Computed values

Ga₃CuHf₃ [#12]; r2SCAN meta-GGA; surface energy for the energetically favored orientation and termination 1.66 J/m2
IrMn₅ [#65]; r2SCAN meta-GGA; surface energy for the energetically favored orientation and termination 1.79 J/m2; work function ϕ of the energetically favoured termination of the easiest-to-form crystal face 4.65 eV
Ni2In-type AlZr₂; DFT (PBEsol); surface energy for the energetically favored orientation and termination 1.84 J/m2; work function ϕ of the energetically favoured termination of the easiest-to-form crystal face 4.17 eV
Y2MgGa2 [P4/mbm]; r2SCAN meta-GGA; surface energy for the energetically favored orientation and termination 1.13 J/m2
Al₂MgGe₂ [#164]; r2SCAN meta-GGA; surface energy for the energetically favored orientation and termination 0.64 J/m2; work function ϕ of the energetically favoured termination of the easiest-to-form crystal face 2.85 eV
PtYGd [#62]; r2SCAN meta-GGA; surface energy for the energetically favored orientation and termination 0.97 J/m2; work function ϕ of the energetically favoured termination of the easiest-to-form crystal face 2.91 eV
Cu₂Sc₆O [#12]; r2SCAN meta-GGA; surface energy for the energetically favored orientation and termination 1.33 J/m2; work function ϕ of the energetically favoured termination of the easiest-to-form crystal face 3.31 eV
TaRu4Ga3 [I4/mmm]; r2SCAN+rVV10; surface energy for the energetically favored orientation and termination 2.29 J/m2; work function ϕ of the energetically favoured termination of the easiest-to-form crystal face 4.77 eV
L21 FeCo₂Si; r2SCAN meta-GGA; surface energy for the energetically favored orientation and termination 2.12 J/m2; work function ϕ of the energetically favoured termination of the easiest-to-form crystal face 4.76 eV
Al₃Y₆O [#36]; r2SCAN meta-GGA; surface energy for the energetically favored orientation and termination 0.94 J/m2; work function ϕ of the energetically favoured termination of the easiest-to-form crystal face 3.11 eV
Y₄TeS₂ [#166]; r2SCAN meta-GGA; surface energy for the energetically favored orientation and termination 0.65 J/m2; work function ϕ of the energetically favoured termination of the easiest-to-form crystal face 2.88 eV
NbZrSrBaO₆ [#99]; r2SCAN meta-GGA; surface energy for the energetically favored orientation and termination 0.72 J/m2